1. Ba2PrGaS5 [Fmmm]: r2SCAN meta-GGA incompressibility 55 GPa
2. Co4Ir3 [R-3m, no. 166]: r2SCAN meta-GGA magnetization M 0.00 μB per atom
3. NiOsSb4 [C2/m, no. 12]: r²SCAN+rVV10 mean E_vac for a set of vacancies 2.28 eV
4. Rb2NiAs2 [Cmcm]: r²SCANh magnetization M 0.00 μB per atom
5. Hf5TiN5(010) surface [C2/m, no. 12]: RPBE adsorption energy of CO calculated with the RPBE functional -3.16 eV
6. marcasite FeTe2 [Pnnm], Cu on Fe's site: r²SCAN, against HSE06's band edges position of the defect's donor level below E_CBM 0.87 eV, acceptor transition level relative to the valence band maximum 0.53 eV, deepest defect transition level, from the nearer of the VBM and CBM 0.53 eV, defect-related photoluminescence (PL) peak energy 0.51 eV, classical barrier for nonradiative carrier capture 1.39 eV
7. La3Ta2P2N4 [I4/mmm]: r2SCAN meta-GGA mean atomic volume 17.4 Å³/atom
8. BaCo2P2 [I4/mmm], (103) surface: r2SCAN meta-GGA work function 3.36 eV